In3GaO6 (No. 146) was studied in HLE16, where its mean electronic dielectric constant ε_∞ equals 3.920, its n_∞ (orientational average) equals 1.980 and its linear birefringence (e-ray index minus o-ray index) equals -0.041.